Sc$_2$MnPt$_3$Si$_4$ (space group #115) | r²SCAN | electrons per atom (filled shells, Si 3p) 3.1 | band centre from the Fermi level (filled shells, Si 3p) -4.22 eV
AgAu$_3$Zn$_8$ (space group #69) | r²SCAN | electrons per atom (filled shells, Ag 4d) 9.9 | band centre from the Fermi level (filled shells, Ag 4d) -5.33 eV | electrons per atom (filled shells, Au 5d) 9.8 | band centre from the Fermi level (filled shells, Au 5d) -5.03 eV | electrons per atom (filled shells, Zn 3d) 10 | band centre from the Fermi level (filled shells, Zn 3d) -7.54 eV
Sr$_2$MgIr$_3$As$_4$ (space group #115) | r²SCAN | electrons per atom (filled shells, Ir 5d) 8.2 | band centre from the Fermi level (filled shells, Ir 5d) -2.73 eV | electrons per atom (filled shells, As 4s) 1.7 | band centre from the Fermi level (filled shells, As 4s) -11.77 eV | electrons per atom (filled shells, As 4p) 3.9 | band centre from the Fermi level (filled shells, As 4p) -4.02 eV
Rb$_3$Cm(PO$_4$)$_2$ (space group #164) | r²SCAN | electrons per atom (filled shells, Rb 4p) 6.0 | band centre from the valence band top (filled shells, Rb 4p) -9.59 eV | electrons per atom (filled shells, Cm 6d) 1.2 | band centre from the valence band top (filled shells, Cm 6d) -4.22 eV | electrons per atom (filled shells, Cm 5f) 7.1 | band centre from the valence band top (filled shells, Cm 5f) -0.76 eV
La3IrGa3Sn2 (space group P-62m) | r²SCAN | electrons per atom (filled shells, Sn 5p) 2.7 | band centre from the Fermi level (filled shells, Sn 5p) -2.12 eV
V$_5$Ru$_6$Zn (space group #65) | r²SCAN | electrons per atom (filled shells, V 3d) 3.8 | band centre from the Fermi level (filled shells, V 3d) -2.83 eV | electrons per atom (filled shells, Ru 4d) 7.4 | band centre from the Fermi level (filled shells, Ru 4d) -3.40 eV | electrons per atom (filled shells, Zn 3d) 9.9 | band centre from the Fermi level (filled shells, Zn 3d) -7.47 eV
Hf$_2$AgAu (space group #99) | r²SCAN | electrons per atom (filled shells, Hf 5d) 3.1 | band centre from the Fermi level (filled shells, Hf 5d) -1.94 eV | electrons per atom (filled shells, Ag 4d) 9.7 | band centre from the Fermi level (filled shells, Ag 4d) -5.48 eV | electrons per atom (filled shells, Au 5d) 9.5 | band centre from the Fermi level (filled shells, Au 5d) -5.29 eV
MgZr$_5$Rh$_6$ (space group #71) | r²SCAN | electrons per atom (filled shells, Zr 4d) 2.9 | band centre from the Fermi level (filled shells, Zr 4d) -3.14 eV | electrons per atom (filled shells, Rh 4d) 8.4 | band centre from the Fermi level (filled shells, Rh 4d) -3.18 eV
CdHf$_2$TeO$_8$ (space group #65) | r²SCAN | electrons per atom (filled shells, Te 5p) 1.2 | band centre from the valence band top (filled shells, Te 5p) -5.94 eV | electrons per atom (filled shells, O 2p) 5.0 | band centre from the valence band top (filled shells, O 2p) -2.68 eV
KIn$_5$S$_8$ (space group #12) | r²SCAN | electrons per atom (filled shells, K 3p) 6.0 | band centre from the valence band top (filled shells, K 3p) -13.32 eV | electrons per atom (filled shells, In 5s) 0.9 | band centre from the valence band top (filled shells, In 5s) -5.60 eV | electrons per atom (filled shells, In 5p) 1.5 | electrons per atom (filled shells, S 3p) 4.7
C$_{16}$H$_{10}$F$_2$O$_3$ (space group #2) | r2SCAN+rVV10 | electrons per atom (filled shells, C 2p) 2.6 | band centre from the valence band top (filled shells, C 2p) -5.13 eV | electrons per atom (filled shells, H 1s) 0.7 | band centre from the valence band top (filled shells, H 1s) -5.60 eV | electrons per atom (filled shells, O 2p) 4.2 | band centre from the valence band top (filled shells, O 2p) -4.22 eV
Zr$_2$Pt$_9$Sb (space group #123) | r²SCAN | electrons per atom (filled shells, Sb 5p) 3.2 | band centre from the Fermi level (filled shells, Sb 5p) -5.74 eV